r2SCAN meta-GGA predicts that GdCuOSe (space group P4/nmm) has a V/N of 17 A^3/atom. r2SCAN meta-GGA gives Ca2PtO4 (space group Pbam) a V/N of 13 A^3/atom. r²SCAN+U predicts that Li₂CoCl₄ (space group #10) has a V/N of 19 A^3/atom. r2SCAN meta-GGA predicts that Sc₃As₂Te (space group #194) has a V/N of 22 A^3/atom.